Al2 Sc1 in P6_3/mmc by r²SCAN -> volume-normalized absorption cross section of a small nanosphere in water (400–700 nm) 13 μm²/μm³, volume-normalized absorption cross section of a small nanosphere in water (700–1350 nm) 4.4 μm²/μm³
Cu6 Ga5 Sc3 in Immm by r²SCAN -> volume-normalized absorption cross section of a small nanosphere in water (400–700 nm) 20 μm²/μm³, volume-normalized absorption cross section of a small nanosphere in water (700–1350 nm) 5.1 μm²/μm³
As4 Sc1 Sr2 Zr1 in P2/m by r²SCAN+rVV10 -> volume-normalized absorption cross section of a small nanosphere in water (400–700 nm) 19 μm²/μm³, volume-normalized absorption cross section of a small nanosphere in water (700–1350 nm) 8.6 μm²/μm³
Ti2MoFe5B2 in P4/mbm by r²SCAN -> volume-normalized absorption cross section of a small nanosphere in water (400–700 nm) 7.1 μm²/μm³, volume-normalized absorption cross section of a small nanosphere in water (700–1350 nm) 1.7 μm²/μm³
Ag4Au3Ge in Immm by r²SCAN -> volume-normalized absorption cross section of a small nanosphere in water (400–700 nm) 22 μm²/μm³, volume-normalized absorption cross section of a small nanosphere in water (700–1350 nm) 3.0 μm²/μm³
Ga1 Ge1 Hf4 in I422 by r²SCAN -> volume-normalized absorption cross section of a small nanosphere in water (400–700 nm) 14 μm²/μm³, volume-normalized absorption cross section of a small nanosphere in water (700–1350 nm) 6.7 μm²/μm³
Mo4 V2 W3 in P-3m1 by r²SCAN -> volume-normalized absorption cross section of a small nanosphere in water (400–700 nm) 10 μm²/μm³, volume-normalized absorption cross section of a small nanosphere in water (700–1350 nm) 4.0 μm²/μm³
Ir2 Mg3 Rh1 Sn3 in P-62m by r²SCAN -> volume-normalized absorption cross section of a small nanosphere in water (400–700 nm) 21 μm²/μm³, volume-normalized absorption cross section of a small nanosphere in water (700–1350 nm) 5.5 μm²/μm³
Sc6Sb5As in C2/m by r²SCAN -> volume-normalized absorption cross section of a small nanosphere in water (400–700 nm) 13 μm²/μm³, volume-normalized absorption cross section of a small nanosphere in water (700–1350 nm) 4.4 μm²/μm³
FeNi7 in Fm-3m by r²SCAN -> volume-normalized absorption cross section of a small nanosphere in water (400–700 nm) 13 μm²/μm³, volume-normalized absorption cross section of a small nanosphere in water (700–1350 nm) 3.9 μm²/μm³
Rh1 Ru1 V1 in P3m1 by r²SCAN -> volume-normalized absorption cross section of a small nanosphere in water (400–700 nm) 5.9 μm²/μm³, volume-normalized absorption cross section of a small nanosphere in water (700–1350 nm) 2.3 μm²/μm³
Cr1 Pd2 Rh5 in I4/mmm by r²SCAN -> volume-normalized absorption cross section of a small nanosphere in water (400–700 nm) 7.9 μm²/μm³, volume-normalized absorption cross section of a small nanosphere in water (700–1350 nm) 2.1 μm²/μm³
Cu1 In4 Ir1 Sr2 in Amm2 by r²SCAN -> volume-normalized absorption cross section of a small nanosphere in water (400–700 nm) 19 μm²/μm³, volume-normalized absorption cross section of a small nanosphere in water (700–1350 nm) 6.2 μm²/μm³
Al1 Ni4 Sc2 Si3 in P-4m2 by r²SCAN -> volume-normalized absorption cross section of a small nanosphere in water (400–700 nm) 19 μm²/μm³, volume-normalized absorption cross section of a small nanosphere in water (700–1350 nm) 7.3 μm²/μm³
Ca6BiO8 in Fm-3m by r²SCAN -> volume-normalized absorption cross section of a small nanosphere in water (400–700 nm) 1.6 μm²/μm³, volume-normalized absorption cross section of a small nanosphere in water (700–1350 nm) 0.36 μm²/μm³
Nb6Mo5Pd in Immm by r²SCAN -> volume-normalized absorption cross section of a small nanosphere in water (400–700 nm) 11 μm²/μm³, volume-normalized absorption cross section of a small nanosphere in water (700–1350 nm) 2.8 μm²/μm³
Sc2 Y1 Zn2 in Cmcm by r²SCAN -> volume-normalized absorption cross section of a small nanosphere in water (400–700 nm) 18 μm²/μm³, volume-normalized absorption cross section of a small nanosphere in water (700–1350 nm) 6.9 μm²/μm³
Al6 Ga1 Ti2 in C2/m by r²SCAN -> volume-normalized absorption cross section of a small nanosphere in water (400–700 nm) 10 μm²/μm³, volume-normalized absorption cross section of a small nanosphere in water (700–1350 nm) 3.4 μm²/μm³
Cd1 Ti1 in P4/nmm by r²SCAN -> volume-normalized absorption cross section of a small nanosphere in water (400–700 nm) 12 μm²/μm³, volume-normalized absorption cross section of a small nanosphere in water (700–1350 nm) 4.7 μm²/μm³
Ir1 O4 Sn1 in Cmmm by r²SCAN -> volume-normalized absorption cross section of a small nanosphere in water (400–700 nm) 3.9 μm²/μm³, volume-normalized absorption cross section of a small nanosphere in water (700–1350 nm) 8.8 μm²/μm³
Ca3 Ga2 In1 in P4/mmm by r²SCAN -> volume-normalized absorption cross section of a small nanosphere in water (400–700 nm) 25 μm²/μm³, volume-normalized absorption cross section of a small nanosphere in water (700–1350 nm) 5.5 μm²/μm³
PaMn2Si2C in P4/mmm by r²SCAN -> volume-normalized absorption cross section of a small nanosphere in water (400–700 nm) 14 μm²/μm³, volume-normalized absorption cross section of a small nanosphere in water (700–1350 nm) 5.2 μm²/μm³
Cu3 Y2 Zn1 in Cm by r²SCAN -> volume-normalized absorption cross section of a small nanosphere in water (400–700 nm) 26 μm²/μm³, volume-normalized absorption cross section of a small nanosphere in water (700–1350 nm) 4.0 μm²/μm³
CaCoZnGa2 in P4/mmm by r²SCAN -> volume-normalized absorption cross section of a small nanosphere in water (400–700 nm) 10 μm²/μm³, volume-normalized absorption cross section of a small nanosphere in water (700–1350 nm) 4.5 μm²/μm³
Ba2 Pd3 Pt1 Sb4 in P-4m2 by r²SCAN -> volume-normalized absorption cross section of a small nanosphere in water (400–700 nm) 25 μm²/μm³, volume-normalized absorption cross section of a small nanosphere in water (700–1350 nm) 7.9 μm²/μm³
LaCu3Ge in Cmcm by r²SCAN -> volume-normalized absorption cross section of a small nanosphere in water (400–700 nm) 22 μm²/μm³, volume-normalized absorption cross section of a small nanosphere in water (700–1350 nm) 5.2 μm²/μm³
Td-MoTe2 by r²SCAN+rVV10 -> volume-normalized absorption cross section of a small nanosphere in water (400–700 nm) 6.8 μm²/μm³, volume-normalized absorption cross section of a small nanosphere in water (700–1350 nm) 3.2 μm²/μm³
Hf2 Ir1 Zr1 in Cmcm by r²SCAN -> volume-normalized absorption cross section of a small nanosphere in water (400–700 nm) 15 μm²/μm³, volume-normalized absorption cross section of a small nanosphere in water (700–1350 nm) 5.1 μm²/μm³
Nb5S2 in C2/c by r²SCAN -> volume-normalized absorption cross section of a small nanosphere in water (400–700 nm) 11 μm²/μm³, volume-normalized absorption cross section of a small nanosphere in water (700–1350 nm) 3.9 μm²/μm³
Hf2 Sc3 Zn3 in Immm by r²SCAN -> volume-normalized absorption cross section of a small nanosphere in water (400–700 nm) 15 μm²/μm³, volume-normalized absorption cross section of a small nanosphere in water (700–1350 nm) 5.9 μm²/μm³
Ga3 Ir2 Sr4 in C2/m by r²SCAN -> volume-normalized absorption cross section of a small nanosphere in water (400–700 nm) 24 μm²/μm³, volume-normalized absorption cross section of a small nanosphere in water (700–1350 nm) 6.8 μm²/μm³
Pd4In3Al in P4/mmm by r²SCAN -> volume-normalized absorption cross section of a small nanosphere in water (400–700 nm) 29 μm²/μm³, volume-normalized absorption cross section of a small nanosphere in water (700–1350 nm) 3.7 μm²/μm³